First-principles data

Formula & Symmetry & Case & Method & Result \\
\hline
ScInN$_{2}$ & #12 & -0.5% isotropic strain within the (001) plane & GGA-PBEsol & first-shell Sc bond distance (max.) 2.289 Å; perpendicular strain ε$_{⊥}$ along the (001) normal 0.398 % \\
scandium tantalate (ScTaO$_{4}$) & #2 & - & GGA-PBEsol & first-shell Sc bond distance (max.) 2.226 Å \\
ScPb$_{2}$TaO$_{6}$ & #38 & +3% isotropic strain within the (100) plane & GGA-PBE & first-shell Sc bond distance (max.) 2.275 Å; perpendicular strain ε$_{⊥}$ along the (100) normal -1.980 % \\
YScAlN$_{3}$ & #44 & -2% isotropic strain within the (010) plane & GGA-PBEsol & first-shell Sc bond distance (max.) 2.358 Å; perpendicular strain ε$_{⊥}$ along the (010) normal 1.468 % \\
ScGaAl$_{2}$N$_{4}$ & #8 & ε_[010] = -1.5%, uniaxial & GGA-PBEsol & first-shell Sc bond distance (max.) 2.084 Å; average Poisson strain 0.412 % \\